Calculated properties

[MS0] HfWZn4 in #216, neutral zinc-on-tungsten antisite, 24-atom cell, from the pure elements (remark: doubtful: it includes the strain energy of another functional's geometry): formation enthalpy = -0.5 eV
[DFT-LDA] MoO3 in #1, neutral oxygen-site vacancy (site 3 of 12), 32-atom cell, Mo-rich (remark: doubtful: it includes the strain energy of another functional's geometry): formation enthalpy = 0.9 eV
[MS2] BeO in #176, neutral beryllium interstitial, 36-atom cell, Be-rich (remark: doubtful: it includes the strain energy of another functional's geometry): formation enthalpy = 2.4 eV
[DFT-LDA] CrAl in #129, neutral aluminum-site vacancy, 32-atom cell, Al-rich (remark: doubtful: it includes the strain energy of another functional's geometry): formation enthalpy = 2.7 eV